{"formula": "CaZn2GaAl", "sg": "Imm2", "case": "(100) surface, 12.2 Å film", "xc": "vdW-DF-cx", "remark": "doubtful", "average DOS within approximately ±0.2 eV of the Fermi level [states/eV per atom]": 0.413}
{"formula": "tetragonal IrAu2Zn5(100) surface", "sg": "I4/mmm", "case": "t_film = 10.0 Å", "xc": "PBEsol", "average DOS within approximately ±0.2 eV of the Fermi level [states/eV per atom]": 0.271}